Q: What does DD-r²SCAN give for Mg on Zn's site next to a vacancy of O in wurtzite ZnO in P63mc (net spin 1 μB at charge +1 and 0 μB at charge 0) (remark: one charge is never the lowest (negative U); the pair isn't bound at some charges; such values missed their lab check)?
A: The relaxation energy in charge state +1, from the equilibrium geometry of charge state 0 is 1.20 eV, the S (q = +1, from the q = 0 geometry) is 68, the effective vibrational energy ħΩ of the charge +1 state along the +1/0 configuration coordinate is 15 meV, the relaxation energy in charge state 0, from the equilibrium geometry of charge state +1 is 1.17 eV, the S (q = 0, from the q = +1 geometry) is 48 and the effective vibrational energy ħΩ of the charge 0 state along the +1/0 configuration coordinate is 21 meV.

Q: What does r²SCAN+rVV10 give for one bromine atom on suspended defect-free monolayer 1H-WS₂ (activated complex for permeation) (remark: bonds of the sheet break open; new bonds form within the sheet)?
A: The total magnetic moment μ_tot (spin contribution) is 1 Bohr magnetons.

Q: What does HSE give for a Ge vacancy with added 4 H near the interface of pseudomorphic Si0.5Ge0.5 on Si(001) (depth in Si₀.₅Ge₀.₅ = 3.5 Å, relative to interface 1) (remark: one site in one model; a nearby site is lower; a lower state of another sort isn't counted; not checked against measurements)?
A: The total detachment energy of 4 H to free atoms at unchanged charge state 0 is 10.92 eV and the binding energy of 4 H atoms with respect to free atoms, positive for bound, Fermi level at the Si₀.₅Ge₀.₅ valence-band edge is 10.92 eV.

Q: What does r²SCAN on r²SCAN+rVV10 geometries give for 2H-MoTe2 (P63/mmc) with Re on 3.12% of the Mo sites (4.1×10²⁰ cm⁻³) (bulk layered crystal, periodic array of neutral dopants, at the undoped r2SCAN+rVV10 lattice, site symmetry mm2, no spin-orbit coupling) (remark: not checked against measurements; another form is close in energy, and other methods may prefer it)?
A: The CB group velocity divided by that of the pristine host, corrected for supercell folding and taken at the level one electron per impurity atom would reach is 0.97, the unfolded conduction-band spectral weight at the Fermi level expected for one electron per dopant is 88 %, the projection of the conduction band onto Re atoms at the Fermi energy for one electron per dopant atom is 4.1 % and the site-projected conduction-band weight (replaced atom, before doping, at the level reached with one electron per dopant) is 2.3 %.

Q: What does transition-state theory on ωB97M-V//r²SCAN+rVV10 give for the reaction O-H* + MgCp2 → O-Mg(C5H5)* + CpH (first ligand exchange) on hydroxylated m-HfO₂(001) (7.6 bridging OH nm⁻²) (surface cell area 1.06 nm²) (remark: r2SCAN+rVV10 missed its lab check on barriers; a higher saddle may lie on the way)?
A: The log₁₀ of the first-order rate constant for reaction from the adsorbed state, in s⁻¹, at 100 °C is 7.2, the log₁₀ of the first-order rate constant for reaction from the adsorbed state, in s⁻¹, at 200 °C is 8.3, the log₁₀ of the first-order rate constant for reaction from the adsorbed state, in s⁻¹, at 300 °C is 9.0 and the log₁₀ of the first-order rate constant for reaction from the adsorbed state, in s⁻¹, at 400 °C is 9.5.

Task: estimate the r²SCAN+rVV10 result for a near-interface hydrogen interstitial in a-Al₂O₃/ML-WSe₂ (0.4 Å from interface 2 on the monolayer WSe₂ side, q = +1: bonded to 1 O, q = -1: bonded to 1 Al) (remark: one site in one model; shallow levels aren't counted; includes a wider rearrangement of the stack; its depth differs with its charge).
Answer: stable charge q (EF at the ML WSe₂ VBM) 1 e and q_stable (EF = E_CBM of monolayer WSe₂) -1 e

Task: estimate the r²SCAN result for Zn at the Σ7 (111) twist grain boundary in fcc Cu (substituting on the most open Cu site, one solute atom per 1.16 nm²) (remark: this method missed its lab check).
Answer: energy of the segregated solute minus that of the solute on a substitutional site in bulk Cu -0.06 eV

Q: What does rev-vdW-DF2//r²SCAN+rVV10 give for the etch step CH3F(g) → CH3 (on 1 O) + F (on 1 Ti), with the surface's Ti-O parted (CH3F breaking its C-F bond) on bare anatase TiO2(001) (1.28 nm² cell) (remark: not checked against measurements; a higher saddle may lie on the way; the saddle covers only a later part of the step; the saddle covers only part of the step; the surface is metastable, as it has a lower form)?
A: The Eb,rev is 2.94 eV.

Task: estimate the r²SCAN-D4/SMD//B3LYP-D4 result for the aqueous cleavage of the Sn-O bond of Sn(OH)3-OZn(OH)(H2O)2 (a cluster model of an oxide of In, Ga, Zn or Sn, such as IGZO or ITO) by HF with H3O⁺ (3 further explicit waters, etchant at 1 mol/L, its parts already together, a path on which the metal first binds the new group) (remark: this method missed its lab check; the change with temperature is unreliable; the metal has fewer neighbors than in many solids, so may react far more easily than its film; the metal may hold too few waters; ωB97M-V's barriers on metals are below measured ones; forms with a further bridge, which can be much lower, were left out).
Answer: base-10 logarithm of the per-bond Eyring rate in s⁻¹ at 80 °C and a pre-associated etchant concentration of 1 mol L⁻¹ 7.5

Task: estimate the r²SCAN result for C on O's site next to Ta on Zr's site in monoclinic ZrO2 in P21/c (in its lowest form at each charge) (remark: not checked against measurements).
Answer: defect relaxation volume in charge state -1 at EF = E_VBM 2.9 Å3, trace of the relaxation volume tensor for q = -1, EF at the CBM 2.8 Å3, strain derivative of the defect formation energy, dE_f/dε, for biaxial tension in the (001) plane, q = -1, EF at the VBM -9 meV/% and dE^f/dε under [100] uniaxial tension, charge state -1, EF = EV -54 meV/%

Task: estimate the r²SCAN-D4/SMD//B3LYP-D4 result for the aqueous oxidation of the Si-C bond of Si(OH)2F-CH3 (a cluster model of a low-k organosilicate) by H2O2 (3 further explicit waters, etchant at 1 mol/L, multistep oxidation) (remark: this method missed its lab check; in ωB97M-V/SMD it lies below a neighboring minimum, so is no barrier from that side).
Answer: ΔG_TS1 referenced to the separate reactants (Si–O bond making and H transfer, T = 25 °C) 49.2 kJ mol⁻¹

Q: What does HSE06 on r²SCAN geometries give for an O atom (bonded to 3 In; 2.89 Å from the defect) at interstitial H (charge +1; as a hydroxyl; nearest metals In at 2.4 Å, In at 2.6 Å, In at 2.7 Å, In at 2.8 Å and In at 3.1 Å) in amorphous In-Ga-Zn oxide (In:Ga:Zn = 10:1:1) (remark: such values missed their lab check; a learned potential made the glass; the sign means little, as η is near 1)?
A: The ¹⁷O quadrupolar coupling constant C_Q is 4.70 MHz.

Q: What does r²SCAN give for a Zn atom (bonded to 5 O; 2.81 Å from the defect) at an O vacancy holding two H (charge +2; as one H on metal and a hydroxyl; the missing O was bonded to 2 Ga and 1 Zn; nearest metals Ga at 1.7 Å, Zn at 2.1 Å, Ga at 2.9 Å, Ga at 3.1 Å and Zn at 3.3 Å) in amorphous multicomponent oxide with In, Ga and Zn cations in a mole ratio of 1:2:1 (remark: such values missed their lab check; a learned potential made the glass; includes a lasting rearrangement of the glass)?
A: The ⁶⁷Zn NMR quadrupolar coupling parameter C_Q is -7.3 MHz and the EFG asymmetry parameter η is 0.52.

Q: What does r²SCAN+rVV10 give for Zr(NEtMe)4 adsorbed on bare β-Si3N4(0001) (molecularly adsorbed at 0.67 per nm²) (remark: partly dissociated, with a bond stretched by over 18%; the surface is metastable, as it has a lower form)?
A: The Bader charge on the adsorbate (net, positive for electron loss) is -0.30 e and the VL shift upon adsorption is -1.48 eV.

Task: estimate the HSE result for the Ga–In complex (Ga(Sn)–In(Sn)) in tetragonal rutile stannic oxide (charge -1, spin 1/2, about Cs symmetry, nucleus: Sn with 6 O at 2.02 to 2.10 Å, 3.77 Å from the atom with the most spin) (remark: the isotropic part lacks core polarization).
Answer: a_iso(¹¹⁹Sn) 11.5 MHz and axial component b of the tin-119 hyperfine tensor (A∥ = A_iso + 2b) -0.42 MHz

Task: estimate the binary-encounter-Bethe (BEB) theory on G0W0 levels//ωB97X-D3(BJ) result for gaseous InCl2(NC4H8) (name: dichloro(pyrrolidino)indium) (remark: not checked against measurements).
Answer: electron ionization (EI) cross-section peak energy 74 eV